DFT results

Q: What does PBE give for Ta substituting for Mo in β-MoSi2 [P6222] (1 in 9)?
A: The substitution energy E_sub is 0.1 eV.